The point defect S_O in tetragonal rutile stannic oxide (net spin 0 μB at charge +2 and 1 μB at charge +1, in a metastable form at charge +2) was studied in DD-r2SCAN (remark: one charge is never the lowest (negative U); a lower electronic state was found; one vibration describes it poorly; from an extrapolated curve; such values missed their lab check), where its Huang Rhys factor (charge +1, from the geometry of charge +2) equals 96.
The point defect O_N in sinoite (disilicon dinitride oxide) (net spin 1 μB at charge -2 and 0 μB at charge -3) was studied in HISS (remark: one charge is never the lowest (negative U); one vibration describes it poorly; such values missed their lab check), where its Huang Rhys factor (charge -2, from the geometry of charge -3) equals 36, its effective phonon energy (charge -2, along the -2/-3 configuration coordinate) equals 50 meV, its Huang Rhys factor (charge -3, from the geometry of charge -2) equals 43, its effective phonon energy (charge -3, along the -2/-3 configuration coordinate) equals 28 meV and its emission width at 0 K (hole capture at charge -3) equals 0.54 eV.
Within HSE06 hybrid DFT, the (Li_i + N_O) complex in alpha-quartz silicon dioxide (P3_221) (net spin 1 μB at charge -1 and 0 μB at charge -2, in a metastable form at charge -1) (remark: one charge is never the lowest (negative U); the pair isn't bound at some charges; one vibration describes it poorly; from an extrapolated curve; such values missed their lab check) is found to have a Huang Rhys factor (charge -2, from the geometry of charge -1) of 73.
Within HSE06 hybrid DFT, the point defect Li_Al in sapphire (aluminium oxide) (net spin 0 μB at charge 0 and 1 μB at charge -1) (remark: one vibration describes it poorly; from an extrapolated curve; such values missed their lab check) is found to have a Huang Rhys factor (charge 0, from the geometry of charge -1) of 20.
The (H_i + O_C) complex in 4H-silicon carbide (on the quasi-cubic site of C, net spin 1 μB at charge 0 and 0 μB at charge -1, in a metastable form at charge 0) was studied in r2SCAN meta-GGA (remark: one vibration describes it poorly; one charge would lose its carrier to a band; from an extrapolated curve; such values missed their lab check), where its Huang Rhys factor (charge -1, from the geometry of charge 0) equals 20.
Within HISS, the point defect Be_Zr in monoclinic zirconium oxide (P2_1/c) (net spin 0 μB at charge 0 and 1 μB at charge -1, in a metastable form at charge -1) (remark: it has rearranged away from the named sites; the same atoms are lower as another defect; a lower electronic state was found; one charge is never the lowest (negative U); one vibration describes it poorly; from an extrapolated curve; such values missed their lab check) is found to have a Huang Rhys factor (charge -1, from the geometry of charge 0) of 98.
The point defect V_Zn in zinc telluride (ZnTe) (net spin 0 μB at charge 0 and 1 μB at charge -1) was studied in DD-r2SCAN (remark: the spin is unsure; one vibration describes it poorly; from an extrapolated curve; such values missed their lab check), where its Huang Rhys factor (charge 0, from the geometry of charge -1) equals 56.
Within HISS, the (V_Ga + N_O) complex in beta-gallia (C2/m) (on the Ga site with 4 O neighbours at a mean 1.84 Å and the O site with 3 Ga neighbours at a mean 1.87 Å, net spin 1 μB at charge +1 and 2 μB at charge 0, in a metastable form at charge +1) (remark: it has rearranged away from the named sites; the same atoms are lower as another defect; one charge is never the lowest (negative U); one vibration describes it poorly; from an extrapolated curve; such values missed their lab check) is found to have a Huang Rhys factor (charge 0, from the geometry of charge +1) of 95.
Within DD-r2SCAN, the point defect B_Ge in quartz-type germanium oxide (net spin 1 μB at charge 0 and 0 μB at charge -1) (remark: one vibration describes it poorly; such values missed their lab check) is found to have a Huang Rhys factor (charge 0, from the geometry of charge -1) of 66, an effective phonon energy (charge 0, along the 0/-1 configuration coordinate) of 21 meV, a Huang Rhys factor (charge -1, from the geometry of charge 0) of 41, an effective phonon energy (charge -1, along the 0/-1 configuration coordinate) of 54 meV and an emission width at 0 K (electron capture at charge 0) of 0.46 eV.
The point defect N_i in ordered Hf0.5Zr0.5O2 (Pc) (net spin 0 μB at charge +5 and 1 μB at charge +4, in a metastable form at charge +4) was studied in r2SCAN meta-GGA (remark: a lower electronic state was found; one charge is never the lowest (negative U); an unsure charge correction; one vibration describes it poorly; one charge would lose its carrier to a band; a lower structure may be missing; from an extrapolated curve; such values missed their lab check), where its Huang Rhys factor (charge +4, from the geometry of charge +5) equals 120.
Within DD-r2SCAN, the (F_i + Sc_Ga) complex in gallium(III) nitride (GaN) (net spin 0 μB at charge +1 and 1 μB at charge 0) (remark: the same atoms are lower as another defect; one charge is never the lowest (negative U); one vibration describes it poorly; from an extrapolated curve; such values missed their lab check) is found to have a Huang Rhys factor (charge +1, from the geometry of charge 0) of 54 and a Huang Rhys factor (charge 0, from the geometry of charge +1) of 110.
The (Lu_Hf + In_Hf) complex in baddeleyite-type hafnium dioxide (net spin 0 μB at charge 0 and 1 μB at charge -1) was studied in HSE06 hybrid DFT (remark: one charge is never the lowest (negative U); one vibration describes it poorly; from an extrapolated curve; such values missed their lab check), where its Huang Rhys factor (charge 0, from the geometry of charge -1) equals 36.
Within r2SCAN meta-GGA, the (V_As + Si_As) complex in gallium(III) arsenide (GaAs) (net spin 1 μB at charge -1 and 0 μB at charge -2, in a metastable form at charge -1) (remark: one charge is never the lowest (negative U); the pair isn't bound at some charges; one vibration describes it poorly; such values missed their lab check) is found to have a Huang Rhys factor (charge -1, from the geometry of charge -2) of 52, an effective phonon energy (charge -1, along the -1/-2 configuration coordinate) of 9 meV, a Huang Rhys factor (charge -2, from the geometry of charge -1) of 44 and an effective phonon energy (charge -2, along the -1/-2 configuration coordinate) of 11 meV.
The point defect H_i in magnesia (MgO) (net spin 0 μB at charge +1 and 1 μB at charge 0) was studied in DD-r2SCAN (remark: one charge is never the lowest (negative U); one vibration describes it poorly; from an extrapolated curve; such values missed their lab check), where its Huang Rhys factor (charge 0, from the geometry of charge +1) equals 47.
Within r2SCAN meta-GGA, the (Si_i + As_Si) complex in silicon (Si) (net spin 0 μB at charge +1 and 1 μB at charge 0) (remark: it has rearranged away from the named sites; one vibration describes it poorly; such values missed their lab check) is found to have a Huang Rhys factor (charge +1, from the geometry of charge 0) of 19, an effective phonon energy (charge +1, along the +1/0 configuration coordinate) of 13 meV, a Huang Rhys factor (charge 0, from the geometry of charge +1) of 22, an effective phonon energy (charge 0, along the +1/0 configuration coordinate) of 13 meV and an emission width at 0 K (electron capture at charge +1) of 0.07 eV.
Within HISS, the point defect H_i in molybdenite (molybdenum(IV) sulfide) (P6_3/mmc) (net spin 0 μB at charge +1 and 1 μB at charge 0) (remark: one vibration describes it poorly; such values missed their lab check) is found to have a Huang Rhys factor (charge +1, from the geometry of charge 0) of 12, an effective phonon energy (charge +1, along the +1/0 configuration coordinate) of 65 meV, a Huang Rhys factor (charge 0, from the geometry of charge +1) of 3.8 and an effective phonon energy (charge 0, along the +1/0 configuration coordinate) of 59 meV.